Simulation summary

r2SCAN+D3(BJ)-ATM predicts that Sn substituting for Si in Ca2Pt6Si3 in P31m (1 in 9) has a substitution energy E_sub of 1.16 eV.
r²SCAN gives Si_Sn^0 (next to 4 Sn) in ordered Si0.5Sn0.5 in P2/m (simulation box of 24 atoms) an electronic DOS in a window of about ±0.4 eV centered on the Fermi energy of 0.090 states/eV per atom.
r²SCAN gives GaPd2Sr in P6_3/mmc an electronic DOS in a window of about ±0.2 eV centered on the Fermi energy of 0.431 states/eV per atom.
r²SCAN predicts that AlIn2Sb3 in Imm2 has an atomic volume of 33.2 Å^3/atom.
GGA-PBEsol predicts that the (001) surface of PdAu2In6 in Immm (13.7 Å film) has a workfunction of 4.37 eV.
rev-vdW-DF2 predicts that V_S^0 (site 2 of 4) in S in P2_12_12_1 (simulation box of 32 atoms) has a calculated max. energy gap near EF of 1.585 eV and a calculated ε(lowest unoccupied) − ε(highest occupied) of 1.585 eV. Measurements on undoped S (Fddd) find a band gap of 2.5 eV.
HSE gives In3P2Sb in Cm a calculated ε(lowest unoccupied) − ε(highest occupied) of 0.141 eV.
r²SCAN gives As_Se (next to 2 Pt and 1 Zr) in PtZr2HfSe8 in P2/m (site fraction 1/16) a total spin magnetic moment of the cell of 0.926 Bohr magnetons and a maximum site-projected spin moment of 0.245 Bohr magnetons.
LDA predicts that Ge substituting for Si (next to 1 Mo, 5 Si and 4 W) in W3MoSi8 in Cmmm (12.5% Ge) has an electronic DOS in a window of about ±0.4 eV centered on the Fermi energy of 0.149 states/eV per atom.
MS-PBEl gives the (100) facet of OsThSi3 in I4mm (10.5 Å slab) an electronic DOS in a window of about ±0.2 eV centered on the Fermi energy of 0.391 states/eV per atom.
PET-OMat-S (machine-learned potential) gives Cu10NiCo5 in Amm2 a modulus of rigidity (Hill average) of 58.98 GPa, a VRH-averaged elastic modulus E of 157.5 GPa, a maximum zone-centre phonon frequency ω_max of the modelled cell of 270.8 cm-1, an energy relative to the composition-weighted average of Ni3Cu5 and Co3Cu5 in their Fmmm forms of 9.501 meV/atom, a Poisson's ratio (Voigt–Reuss–Hill average) of 0.336 and a longitudinal acoustic velocity (polycrystalline average) of 5.163 km/s.
r2SCAN-L predicts that spinel Ni2GeO4 has a maximum site-projected spin moment of 1.608 Bohr magnetons. Experimentally, it has an ordered moment of 2.2 μB (cubic, for Ni, 4.2 K).
OFR2 gives D024 Pd3Zr an electronic DOS in a window of about ±0.4 eV centered on the Fermi energy of 0.197 states/eV per atom.
r²SCAN gives the (100) surface of YRuSn3 in I4mm (7.0 Å film) (remark: doubtful: the cell's symmetry or starting geometry may have kept it from a lower structure) a vertical distance between the film's topmost and bottommost nuclei of 5.148 Å and a shortest interatomic distance of 2.505 Å.
SCAN+rVV10 predicts that a free-standing 2D crystal of HfS2Br2 in C2/m (2 monolayers) has an EA of 4.29 eV.
MS1 gives the (10-11) facet of Ti4C in R-3m (10.3 Å slab) a workfunction of 3.08 eV.
AM05 predicts that Sc_Ca in cubic antiperovskite Ca3GeO in Pm-3m (site fraction 1/24) (remark: doubtful: it includes the strain energy of another functional's geometry) has a substitution energy E_sub of 0.42 eV.
PET-OMat-S (machine-learned potential) predicts that Si4GeCSn2 in Pm has a formation energy per atom of 0.34 eV per atom.
vdW-DF3-opt2 gives the (010) facet of Au3Ge2 in P-1 (21.0 Å slab) an electronic DOS in a window of about ±0.2 eV centered on the Fermi energy of 0.368 states/eV per atom.
HSE predicts that Al_Ge (site 5 of 5) in Ge13Si in R3 (site fraction 1/52) has a calculated max. energy gap near EF of 0.742 eV and a calculated ε(lowest unoccupied) − ε(highest occupied) of 0.000 eV.
HSE gives a (100) film of RbCaSb (about 11 Å thick) an EA of 1.98 eV.
GGA-PBEsol predicts that ZnAgYLa in P4mm has an electronic DOS in a window of about ±0.2 eV centered on the Fermi energy of 0.978 states/eV per atom, a ⟨vF⟩ of 2.739 10⁵ m/s, a modulus of rigidity (Hill average) of 24.03 GPa, a VRH-averaged elastic modulus E of 63.90 GPa, a C11 of 81.28 GPa and a C12 of 51.46 GPa.
WC gives Ag_Ba^0 in AgBaO2 in P4/mmm (relative to the pure elements, supercell of 32 atoms) (remark: doubtful: it includes the strain energy of another functional's geometry) a formation energy E_f of 7.46 eV.
SevenNet-0 (machine-learned potential) predicts that Ti_V^0 in VTi2ZrN4 in F222 (relative to the pure elements, supercell of 32 atoms) has a formation energy E_f of -1.74 eV.